Task: estimate the r2SCAN molecular dynamics result for the recoil ejection of H from the surface of fluorinated monoclinic HfO2(001), with 7.6 bridging F per nm², then modified (added HF: 0.9 per nm²) (PKA: H with 1 H–O bond to the surface, depth from topmost atom: 0.04 Å, direction: outward normal, cell: 1.06 nm², temperature: 0 K) (remark: not checked against measurements).
Answer: outward kinetic energy left to the H once it has escaped (estimated after a recoil of 5.681 eV) 0.15 eV and outward kinetic energy left to the H once it has escaped (estimated after a recoil of 7.873 eV) 2.39 eV